Calculated properties

defect chalcopyrite CdGa2Se4 in I-4
functional: HSE06
calculated least direct gap: 2.44 eV
measured: smallest direct gap 2.41 eV (optical absorption)

Li2VF5 in C2/c, no. 15
functional: r²SCAN+U
calculated least direct gap: 1.96 eV

potassium tungstate in C2/m, no. 12
functional: HSE06
calculated least direct gap: 6.40 eV
calculated band gap with spin-orbit coupling: 6.20 eV

LiBeAs in P4/nmm, no. 129
functional: HSE06
calculated least direct gap: 1.92 eV